| Formula | Space group | Method | Density [g/cm³] | Mean distance to the nearest neighbour [Å] | Lattice constant a [Å] | Lattice constant c [Å] | Mean distance from S to its 3 nearest neighbours [Å] | Mean distance from Se to its 3 nearest neighbours [Å] |
|---|---|---|---|---|---|---|---|---|
| ordered SnSe$_{1.5}$S$_{0.5}$ | R$\bar{3}$m | PBE | 5.144 | 2.694 | 7.669 | 19.25 | 2.626 | 2.744 |